First-principles data

* SbSeCl, I substituting for Cl in a sheet, 1 in 12: HSE06 calculated widest gap near the Fermi level 1.880 eV, calculated gap between filled and empty levels 1.880 eV
* Ca4CuAg3Te4F4 [I-42m]: HSE06 (remark: doubtful: it includes the strain energy of another functional's geometry) energy of mixing from CaCuTeF and CaAgTeF in the P4/nmm structure 8.549 meV/atom
* Ag4SiSe4 [Cm]: r2SCAN+D3(BJ) calculated smallest direct gap 0.977 eV
* MgAuInTe3 [P1]: LDA calculated band gap 0.00 eV
* Ni3Bi2Se2 [I213], Se-site S, 1 in 8: r2SCAN+SOC density of states within about 0.4 eV of the Fermi level 0.391 states/eV per atom
* Ti7TaC4 [R3m], Ta-site W, 1 in 4: r2SCAN lattice constant a 6.099 Å, lattice constant c 14.90 Å, mean distance from the doped site to its 3 nearest neighbours 2.089 Å, change in volume per atom -0.731 %
* HfZr5GaBi2 [Amm2]: MS1 volume 22.4 Å³/atom
* Hf5Ti2C7 [P-1], Hf-site Zr (site 3 of 3), 1 in 10: HISS density of states within about 0.4 eV of the Fermi level 0.089 states/eV per atom
* MgNi2AuN [P4/mmm]: HSE06 density of states within about 0.4 eV of the Fermi level 0.357 states/eV per atom, shear modulus (Hill average) 63.66 GPa, Young's modulus (Hill average) 168.7 GPa, elastic constant C11 271.8 GPa, elastic constant C12 140.9 GPa, elastic constant C13 85.44 GPa
* TaSi2 [P3112], Al substituting for Ta, 1 in 9: r2SCAN lattice constant a 4.759 Å, lattice constant c 6.589 Å, mean distance from the doped site to its 10 nearest neighbours 2.709 Å, change in volume per atom -0.116 %
* Ge2SbTe4 [C2/m]: PET-OMat-S (machine-learned potential) volume 31.6 Å³/atom
* GeSSe [P21/c]: rev-vdW-DF2 formation energy -0.31 eV/atom